## Na2Si2O5 (space group No. 14)
r2SCAN results
distance to the next valence band: 0.00 eV

## Cs2Mg3H8 (space group C2/m)
r2SCAN results
distance to the next valence band: 0.36 eV

## AgTeS (space group No. 1)
r²SCAN+rVV10 results
distance to the next valence band: 0.70 eV

## Tl2SrP2O6 (space group No. 12)
r2SCAN results
distance to the next valence band: 0.71 eV

## LiY(CO3)2 (space group No. 15)
r2SCAN results
distance to the next valence band: 0.18 eV

## Sr2CaBi2 (space group No. 164)
r²SCAN+rVV10 results
distance to the next valence band: 1.02 eV

## Fr2RbIrF6 (space group No. 225)
r2SCAN results
distance to the next valence band: 0.00 eV

## C13H10F3NO2 (space group P-1)
r²SCAN+rVV10 results
distance to the next valence band: 0.10 eV